Calculated properties

- MnFeSeTe in Pmm2: rev-vdW-DF2 net spin moment 0.91 Bohr magnetons per atom
- Er₃Mn₄As₄ in Pmmm: PBE E_f -0.58 eV per atom
- YSn₂Pb in P4/mmm: PET-OMat-S (machine-learned potential) Hill shear modulus 16.62 GPa, E_VRH 45.09 GPa, elastic tensor component C11 67.32 GPa, elastic tensor component C12 45.89 GPa, elastic tensor component C13 41.73 GPa, elastic tensor component C33 78.25 GPa
- Li₂CuF₄ in P2₁/c: r²SCAN+D3(BJ) calculated energy band gap 1.81 eV
- orthorhombic dicobalt silicide, spin-unpolarized: r2SCAN density of states within about 0.4 eV of the Fermi energy 0.897 states/eV per atom
- ScMn₄Al₈ in I4/mmm, under uniaxial strain of +0.5% in the [100] direction: WC density of states within about 0.4 eV of the Fermi energy 0.667 states/eV per atom
- Cd₂ZnTe₃ in I4̄m2: PET-OMAD-S+D3(BJ) (machine-learned potential) (remark: without LO-TO splitting) ω_max(Γ) 187 cm⁻¹
- CaF₂ (calcium difluoride) in Fm3̄m, under uniaxial strain of -0.75% in the [110] direction: PBE elastic strain energy 0.241 meV/atom, axial stress under uniaxial loading (tensile positive) -0.706 GPa
- cubic lead titanium oxide in Pm3̄m: GW (G0W0 from PBE) calculated minimum direct band gap 2.836 eV
- TiCu in P6̄m2, at 7.5 GPa: PW91 density of states within about 0.2 eV of the Fermi energy 0.969 states/eV per atom, average Fermi velocity 3.139 10⁵ m/s
- Sr₃AsCl₃ in Pm3̄m: PET-OMat-S+D3(BJ) (machine-learned potential) bulk modulus K 35 GPa
- rutile tin(IV) oxide in P4₂/mnm, at 8 GPa: r2SCAN conduction-band effective mass 0.22 mₑ; vs expt.: SnO2 (P42/mnm) at ambient pressure: electron mass 0.3 m_e (density-of-states)